Within r2SCAN, an isolated 2.33 nm thick (110) slab of IrAl (Pm-3m) (11 monolayers, 300 K, transport along [001]) (remark: not checked against measurements) is found to have a ballistic conductance divided by width (Gb/W) of 13.4 G₀/nm, a ballistic electrical conductance divided by cross-section area of 0.446 ×10¹⁵ S/m², a ballistic conductance per unit area relative to bulk of 1.38 and a conductivity relative to bulk at the same constant relaxation time of 1.16. the reaction AlH2(Cp)* → AlH2* + (Cp)* on Al/Sc-terminated Al3Sc(111) was studied in r²SCAN+rVV10//rev-vdW-DF2 (remark: this method puts whole depositions too far uphill), where its ΔE_rxn (species adsorbed separately) equals -0.92 eV.